DFT results

C dangling bond with three Si back bonds near the interface of SiO₂ on 4H-SiC{0001} polar faces, 0.8 Å into the 4H-SiC from interface 2, the C face, (000-1), of 4H-SiC against SiO2, total charge -1, reaction: C-H → bare C + H in a nearby bond by r²SCAN + harmonic transition-state theory (remark: one path at one site in one model; the bonds that change differ from those named; only H's modes are counted; no tunnelling; the same calculation in HSE06 missed its lab check) → deuterium kinetic isotope effect (kH/kD) on the forward rate constant at 125 °C 3.5, deuterium kinetic isotope effect (kH/kD) on the forward rate constant at 400 °C 2.2, kinetic isotope effect on the reverse rate constant, kH/kD, at 125 °C 3.9, kinetic isotope effect on the reverse rate constant, kH/kD, at 400 °C 2.3
O-back-bonded Si dangling bond (two Si neighbours plus one O) near SiO₂ on Si(001), model 3, 0.7 Å into the Si from interface 2, total charge 0, reaction: Si-H + H′2 → Si-H′ + HH′ by r²SCAN + harmonic transition-state theory (remark: one path at one site in one model; only H's modes are counted; no tunnelling; the same calculation in HSE06 missed its lab check) → deuterium kinetic isotope effect (kH/kD) on the forward rate constant at 125 °C 3.0, deuterium kinetic isotope effect (kH/kD) on the forward rate constant at 400 °C 2.4